crystal & space group & case & method & result \\
\hline
Ga2AlAs3 & Imm2 & - & GW (G0W0 from PBEsol) & calculated minimum direct band gap 1.415 eV \\
rhombohedral Li2Cr3TeO8 & #166 & +2.25% equibiaxial strain in (10-10) & mBJ & maximum spin magnetic moment on a single atom 2.695 Bohr magnetons \\